PBEsol on r²SCAN geometries gives the N recoil in silicon nitride (Si$_3$N$_4$) (β-Si3N4 structure, on a threefold axis, bonded to 3 Si, 182-atom cell at 0 K, kicked along [-0.01 0.26 -0.26 -1], 64° from pointing at a bonded neighbour, on a line that passes 1.5 Å from the N atom 2.4 Å ahead, one trajectory after a recoil of 17.2 eV) (remark: not checked against measurements) a stored energy of the relaxed damage of 7.78 eV.

rev-vdW-DF2 on r²SCAN+rVV10 geometries gives one H2 molecule in amorphous SiCN:H dielectric whose H atomic fraction is 21% (represented by Si$_{46}$N$_{32}$C$_{26}$H$_{28}$) (at one cell's lowest site, centred 2.6 Å from the nearest atom of the undisturbed glass, closest contact H to H 2.51 Å) (remark: not checked against measurements; the glass is a bond-switching model; for the intact gas, which may also react with the glass) an incorporation energy relative to the isolated gas species (negative if bound) of -0.17 eV.

r²SCAN on HSE06 geometries predicts that Te on Si's site next to a vacancy of Si in diamond cubic Si [Fd-3m] (charge -1, spin 1/2, about Cs symmetry, nucleus: Si with 4 Si at 2.36 to 2.41 Å, 2.41 Å from the atom with the most spin, mean of 2 alike) (remark: the isotropic part lacks core polarization) has an isotropic ²⁹Si hyperfine parameter A$_{iso}$ of -41.7 MHz and a ²⁹Si dipolar hyperfine coupling T (A∥ = a$_{iso}$ + 2T) of -5.38 MHz.

scalar-relativistic LDA predicts that a two-atom system of uncharged Sc and Tl in free space (lowest electronic state found, relative to the separate atoms) (remark: not checked against measurements; lacks spin-orbit coupling, which matters here) has an interaction energy at a separation of 1 Å of 178.1 eV, an interaction energy at a separation of 1.1 Å of 117.4 eV, an interaction energy at a separation of 1.2 Å of 78.64 eV, an interaction energy at a separation of 1.3 Å of 53.13 eV, an interaction energy at a separation of 1.4 Å of 35.94 eV and an interaction energy at a separation of 1.5 Å of 24.29 eV.

RPBE gives F at the Rh/β-Si$_3$N$_4$ coincidence phase boundary, (111) plane of Rh against (0001) plane of β-Si$_3$N$_4$ (one solute atom per 1.56 nm², matched at 25:3 surface cells, rotated by 30°, Si3N4 strained by 2% and 2%) (remark: the same calculation in r2SCAN missed its lab check; an idealized interface, with no sites tried inside the Si3N4) a Rice-Wang change in work of separation per solute atom, solute on the Rh fracture surface (negative if embrittling) of -0.51 eV.

RPBE + Boltzmann transport predicts that HfNi$_2$Si$_2$ [I4/mmm] (remark: the same calculation in r2SCAN missed its lab check) has a λ$_a$ at 295 K, electron mean free path from (ρλ)_a/ρ$_{ph}$,a of 7.29 nm, an electron mean free path in the c direction at 295 K, as the ρλ product over the electron-phonon resistivity of 8.12 nm, a λ$_e$ along a (current-weighted, T = 295 K) of 8.15 nm and a current-weighted average electronic mean free path in the c direction at 295 K of 8.86 nm.

optB88-vdW//rev-vdW-DF2 gives the reaction CH2OH* → CH2* + OH* on Co/Si-terminated CoSi(100) (remark: not checked against measurements) a surface reaction energy ΔE, each adsorbate in its own cell of -0.98 eV.

HSE06 ΔSCF gives a Si atom (bonded to 3 O at 1.62 to 1.64 Å and 1 Si at 2.54 Å; 1.4 Å from the defect's centre; 2.2 Å into the amorphous SiO2 from the interface) at an O vacancy (charge 0; 0.9 Å into the amorphous SiO2 from the interface) in a stack of SiO2 on Si0.75Ge0.25(110) strained to Si (remark: atoms' shifts narrowly missed their lab check; one small model of the interface; the frozen core made Si's shifts 12% too large in test molecules; includes this model's interface dipole) a ΔE$_B$(Si 2p) with respect to the mean E$_B$ inside the Si$_{0.75}$Ge$_{0.25}$ without the defect of 2.85 eV.

optB88-vdW//rev-vdW-DF2 predicts that SiH$_4$* + Cl* → SiH$_3$* + HCl* on Rh(111) predosed to 6.0 Cl per nm² (1.01 nm² cell) (remark: not checked against measurements; a pose with a barely broken bond is lower; an adsorbed state may be short-lived; it may split as it lands; a bond is so stretched that an adsorbate may be little more than its pieces) has a surface reaction energy ΔE, each adsorbate in its own cell of -0.01 eV.

r²SCAN+rVV10 with PBEsol's Born charges and ε∞ gives anatase (TiO$_2$)_8 containing 1 substitutional Zr at Ti positions ((101) film at 0% biaxial strain, space group P-42m, the ideal anatase cell's axes, single domain at 0 K and fixed strain) (remark: this method missed its lab check; r2SCAN+rVV10 missed a lab check of how strain shifts anatase's soft mode) an electric-field-induced polarisation at 1 MV/cm along the softer of the two film-normal directions of 5.96 μC cm⁻² and an energy density ∫E dP on charging to 1 MV/cm in the softer of the two out-of-plane directions of 2.87 J/cm³.

HSE06 ΔSCF on r²SCAN geometries predicts that an O atom (neighbours In at 2.09 Å (which has 4 O), In at 2.15 Å (6 O), In at 2.16 Å (3 O); 2.3 Å from the defect) at an O vacancy (charge 0; the missing O was bonded to 2 In and 2 Zn; nearest metals In at 1.7 Å, Zn at 2.2 Å, In at 2.4 Å, Zn at 2.6 Å and Zn at 3.3 Å) in amorphous indium zinc oxide with an atomic In:Zn ratio of 2:1 (remark: not checked against measurements; a learned potential made the glass) has an O 1s core-level binding energy shift relative to the O average in the defect-free film of -0.12 eV.

transition-state theory with Eckart tunneling on ωB97M-V//ωB97X-D3(BJ) predicts that the homogeneous gas reaction in which RhCl(PF3)2 and Al(CH3)3 swap ligands to yield Rh(CH3)(PF3)2 and Al(CH3)2Cl (remark: not checked against measurements; in ωB97M-V at 300 °C it's limited by collisions, so only an upper bound; overstated, as the saddle lies below the reactants; the pair may be trapped as a complex) has a log10 of the reaction efficiency k/k$_{coll}$ at 100 °C in the high-pressure limit of 0.0, a log10 of the reaction efficiency k/k$_{coll}$ at 200 °C in the high-pressure limit of 0.0, a log10 of the reaction efficiency k/k$_{coll}$ at 300 °C in the high-pressure limit of 0.0 and a log10 of the reaction efficiency k/k$_{coll}$ at 400 °C in the high-pressure limit of 0.0.

PBEsol gives S substituting for Si at the coincidence interface of tetragonal MoSi2(110) with Ru(0001) (one solute atom per 1.24 nm², matched at 7:19 surface cells, rotated by 4.2°, Ru strained by 1.6% and 1.3%) (remark: not checked against measurements; an idealized interface, with no sites tried inside the Ru) a lowest segregation energy, referenced to a substitutional site in bulk MoSi$_2$ (negative values favour segregation) of -1.20 eV.

transition-state theory on HSE06-D3(BJ)//r²SCAN+rVV10 predicts that the reaction O-H* + Ru(tmm)(CO)3 → O-Ru(CO)3(tmm·H)* (Ru(tmm)(CO)3 = tricarbonyl(trimethylenemethane)ruthenium) at a full inhibitor layer of (dimethylamino)trimethylsilane (bound by SiMe3(NMe2) + H* → SiC3H9* + C2H7N; 3.0 per nm²) on hydroxylated m-ZrO$_2$($\bar{1}$11) surface (4.5 bridging OH/nm²) (1.33 nm² cell, gas at 10 Pa) (remark: not checked against measurements; from a constrained structure, not a true saddle; the final products' energy is unknown; with estimated vibrations) has a lg(r$_{net}$ / s⁻¹) per site, competing pathways excluded, T = 150 °C of -46.3, a lg(r$_{net}$ / s⁻¹) per site, competing pathways excluded, T = 250 °C of -37.5 and a lg(r$_{net}$ / s⁻¹) per site, competing pathways excluded, T = 350 °C of -31.6.

harmonic transition-state theory on optB88-vdW//rev-vdW-DF2 predicts that RuO$_3$(a) → RuO$_2$(a) + O(a) on the Ru(0001) surface with a preadsorbed oxygen density of 9.8 atoms/nm² (1.02 nm² cell) (remark: the same calculation in rev-vdW-DF2 missed its lab check on clean surfaces' barriers) has a base-10 logarithm of the forward reaction rate constant in s⁻¹ at 200 °C of 8.6, a base-10 logarithm of the forward reaction rate constant in s⁻¹ at 300 °C of 9.4, a base-10 logarithm of the forward reaction rate constant in s⁻¹ at 400 °C of 10.0 and a lg(k$_{rev}$/s⁻¹) at 300 °C, site-normalised, unit coverages of 6.9.

ωB97M-V//ωB97X-D3(BJ) predicts that the gas-phase dissociation Mo(C4H6)(CO)2⁻ → Mo(CO)2⁻ + 1,3-C4H6 (ligand: butadiene) (remark: not checked against measurements) has a dissociation energy at 0 K of 3.21 eV.

r²SCAN ΔSCF on r²SCAN+rVV10 geometries gives an As atom (bonded to 3 H, and to Mo of the surface) of intact adsorbed AsH3 on adsorbate-free Mo(110) (coverage 0.89 per nm²) (remark: its lab check passed, but had no case like this; its calibration, in a metal, may not carry over; at best metastable, as a reacted form is lower) an As 3d5/2 core-level binding energy (CLBE, Fermi-level reference, aligned to one measured peak) of 42.50 eV.

HSE06 predicts that NaSn$_5$ [P$\bar{4}$2$_1$m] (r2SCAN structure) has a (ρ₀λ)_a, constant mean free path of 21.0 ×10⁻¹⁶ Ω m², a (ρ₀λ)_c, constant mean free path of 384 ×10⁻¹⁶ Ω m² and a ρλ (constant λ, from direction-averaged σ) of 30.7 ×10⁻¹⁶ Ω m².

r²SCAN+rVV10 predicts that the reaction Ru(dmbd)(CO)3 → Ru(dmbd)(CO)2* + CO (Ru(dmbd)(CO)3 = tricarbonyl(2,3-dimethylbutadiene)ruthenium) at a full inhibitor layer of acetic acid (bound by AcOH + OH* → C2H3O2* + H2O; 0.7 per nm²) on methyl-terminated amorphous SiO$_2$ with residual OH (2.8 Si-CH$_3$ and 1.4 OH per nm²), a model of SiOCH (1.45 nm² cell) (remark: not checked against measurements; one patch of a glass that a learned potential made; the slab may have a lower form) has a ΔE$_{rxn}$ (separated reactants → adsorbed products) of 1.00 eV and a reaction energy from the separated reactants to the separated products of 1.22 eV.

HSE06 on r²SCAN geometries gives InAs:C (F-43m, [C] = 1.1×10²¹ cm⁻³, 6.25% of the As sublattice) (periodic array of neutral dopants, at the undoped r2SCAN+rVV10 lattice, no spin-orbit coupling) (remark: this method missed its lab check) an optical band gap widening of 0.397 eV, an optical effective mass of holes m*$_{opt}$ of 0.495 m0 and an unscreened plasma frequency of 1.76 eV.

RPBE//rev-vdW-DF2 predicts that adsorbed cyclo[CH$_2$CH$_2$CH$_2$CH$_2$CH] on the Al-terminated θ-CuAl$_2$(001) surface (remark: the same calculation in rev-vdW-DF2 missed its lab check) has a formation energy w.r.t. CH$_4$(g) + H$_2$(g) of 4.71 eV.

rev-vdW-DF2 predicts that divanadium hydride (V$_2$H) [C2/m] has a volume per atom of 9.5 Å^3/atom.

HSE06 on r²SCAN+rVV10 geometries gives monolayer GeS (SnS type) (at -2% biaxial strain, relaxed from a polar start) (remark: not checked against measurements) a 2D in-plane polarisation of 557 pC/m and a mean effective charge of a metal cation over its polar off-centre shift of 4.3 e.

RPBE//rev-vdW-DF2 predicts that the CH$_2$NC(CH$_3$)NCH$_2$* → CH$_2$NC(CH$_3$)NCH* + H* step on the Ni-terminated δ-Ni$_2$Si(100) slab (axes b < a < c) has a forward activation barrier from the adsorbed reactant of 0.99 eV.

r²SCAN on r²SCAN+rVV10 geometries gives a surface Ga atom (bonded to 6 O; 1.5 Å below the surface's top heavy atom; one of 4 alike) of bare β-Ga2O3(010) (remark: the surface is metastable, as it has a lower form) an atoms-in-molecules (AIM) charge on Ga in the ground state of 1.97 e and a q$_{Bader}$(Ga) with the core hole (hole charge included) of 2.36 e.

HSE06 predicts that a vacancy–P defect pair (v$_{\mathrm{O}}$–P$_{\mathrm{Si}}$) in hafnium silicate (HfSiO$_4$) [I4$_1$/amd] (in its lowest form at each charge) (remark: not checked against measurements) has a trap level E$_t$ − E$_v$ (−1/−3) of 5.88 eV, a pressure coefficient of the energy separation from the VBM up to the (-1/-3) level of 24 meV/GPa and a pressure dependence of the (-1/-3) level depth below E$_C$, d(E$_C$ − E$_T$)/dP of 0 meV/GPa.

r²SCAN predicts that polar orthorhombic (space group No. 29, Pca2_1) Hf$_{0.5}$Zr$_{0.5}$O$_2$ containing Mo on 12.5% of cation sites and compensating cation-site vacancies on 6.25% of cation sites (stress-free, one quasi-random Zr14Hf12Mo4O64 cell) (remark: not checked against measurements; the polar phase is strongly distorted; uncertain, as one strain is very soft) has a Hill average of the bulk modulus, K$_H$ of 89 GPa and a shear modulus (Voigt–Reuss–Hill average) of 39 GPa.

r²SCAN gives an O atom (bonded to 1 In and 2 Ga; to 2 In and 2 Ga without the defect; 3.82 Å from the defect) at interstitial H (charge -1; as a hydroxyl; nearest metals In at 2.4 Å, In at 2.6 Å, In at 2.7 Å, In at 2.8 Å and Ga at 3.1 Å) in amorphous indium gallium oxide with an atomic In:Ga ratio of 2:1 (remark: not checked against measurements; a learned potential made the glass; metals trap two of the electrons, and in HSE06 such forms are almost never as stable as charge +1; without the cell's charged background, about 0.2 eV higher per unit of positive charge; with the core hole its sign may differ) an initial-state contribution to the O 1s binding energy shift from the average over O atoms in the defect-free film of -0.47 eV and an initial-state O 1s core-level shift (CLS) from the same atom's binding energy in the pristine structure of 0.03 eV.

HSE06 on r²SCAN geometries gives an O atom (bonded to 3 In at 2.06 to 2.18 Å) in underdense amorphous InGaZnO$_4$ of density 5.53 g/cm³ (defect-free, quenched sample 3) (remark: such values missed their lab check; a learned potential made the glass) a ¹⁷O quadrupole coupling constant (C_Q) of 4.39 MHz.

LDA predicts that monoclinic (P21/c) HfO2 with Si on 6.25% of the cation sites (stress-free, one quasi-random Hf30Si2O64 cell) (remark: not checked against measurements) has an energy referenced to the polar Pca21 structure of -43.1 meV per formula unit.

rev-vdW-DF2 predicts that CHCHC* dissociation to CCHC* + H* over Si-terminated TiSi(210) (lattice constants b < c < a) (remark: not checked against measurements) has a surface reaction energy ΔE, each adsorbate in its own cell of 0.49 eV.

transition-state theory on optB88-vdW//r²SCAN+rVV10 predicts that MoO2Cl2 adsorbed on a full inhibitor layer of acetic acid (bound by AcOH → C2H3O2* + ½ H2; 5.6 per nm²) on pristine (100) surface of TiN (1.78 nm² cell, gas at 10 Pa) (remark: not checked against measurements; the adsorbed precursor is ionized, so this holds only at about one per cell; with estimated vibrations) has a lg θ$_{eq}$ for molecular adsorption at 400 °C, with no reactions considered of -7.4.